α-cristobalite SiO₂(101) with 4.9 Q3 silanols per nm², etch step (*CH2)SiF2(CH3) + HF(g) + H2O(g) → *CH3 + H2O(g) + SiF3(CH3)(g) (HF breaking the last Si-C back bond, with H2O as the proton's relay), 1.63 nm² cell by r2SCAN+rVV10 -> QTAIM charge of the reacting C atom in the transition state -1.42 e, QTAIM charge of the reacting Si atom in the transition state 3.20 e, QTAIM charge of the reacting F atom in the transition state -0.87 e, QTAIM charge of the reacting O atom in the transition state -1.14 e
clean W(110) surface, reaction C4H10N* → C4H9N + H* at a full inhibitor layer of butylamine (bound by BuNH2 → C4H10N* + ½ H2; 6.1 per nm²), 1.48 nm² cell by r2SCAN+rVV10 -> Bader net atomic charge of the reacting C at the saddle point 0.18 e, Bader net atomic charge of the reacting N at the saddle point -1.26 e, Bader net atomic charge of the reacting H at the saddle point -0.21 e
clean Ru(0001) surface, reaction Ru(tmm)(CO)3 → C7H5O3Ru* + H* (by C-H scission; Ru(tmm)(CO)3 = tricarbonyl(trimethylenemethane)ruthenium) at a full inhibitor layer of HCOOH (bound by HCOOH → CHO2* + ½ H2; 7.6 per nm²), 1.57 nm² cell by r2SCAN+rVV10 (remark: an unconfirmed saddle; the inhibitors move aside, over an unknown barrier) -> Bader net atomic charge of the reacting C at the saddle point -0.23 e, Bader net atomic charge of the reacting H at the saddle point -0.04 e
clean Cu(111) surface, reaction SiH3(NiPr2) → C6H16NSi* + H* (by C-H scission; SiH3(NiPr2) = (diisopropylamino)silane) at a full inhibitor layer of aniline (bound by aniline → C6H6N* + ½ H2; 5.4 per nm²), less one molecule per cell,, 1.48 nm² cell by r2SCAN+rVV10 -> Bader net atomic charge of the reacting C at the saddle point -0.18 e, Bader net atomic charge of the reacting H at the saddle point -0.12 e
4H-polytype SiC(112̄0) otherwise covered by H, reaction SiHCl3(g) → SiHCl2* + Cl* (dissociative adsorption; SiHCl2 goes to the C atom and Cl to the Si atom) at two bonded surface atoms (bare Si and bare C), 1.07 nm² cell by r2SCAN+rVV10 -> Bader net atomic charge on the reacting C atom, transition state -2.74 e, Bader net atomic charge on the reacting Cl atom, transition state -0.78 e
clean Mo(110) surface, reaction IMe → C5H7N2* + H* (by C-H scission; IMe = 1,3-dimethylimidazol-2-ylidene), 1.12 nm² cell by r2SCAN+rVV10 -> Bader net atomic charge of the reacting C at the saddle point 0.22 e, Bader net atomic charge of the reacting H at the saddle point -0.20 e
TiN(100) (clean surface), reaction [CO2]H* + RuO4 → [CO2]ORuO2(OH)* at a full inhibitor layer of HCOOH (bound by HCOOH → CHO2* + ½ H2; 5.6 per nm²), 1.78 nm² cell by r2SCAN+rVV10 (remark: its electronic state is in doubt) -> Bader net atomic charge of the reacting C at the saddle point 1.69 e, Bader net atomic charge of the reacting H at the saddle point 0.27 e
clean Co(0001) surface, reaction Ru(tmm)(CO)3 → C7H5O3Ru* + H* (by C-H scission; Ru(tmm)(CO)3 = tricarbonyl(trimethylenemethane)ruthenium) at a full inhibitor layer of acetic acid (bound by AcOH → C2H3O2* + ½ H2; 6.8 per nm²), less one molecule per cell,, 1.47 nm² cell by r2SCAN+rVV10 (remark: an unconfirmed saddle; the inhibitors move aside, over an unknown barrier) -> Bader net atomic charge of the reacting C at the saddle point -0.44 e, Bader net atomic charge of the reacting H at the saddle point -0.09 e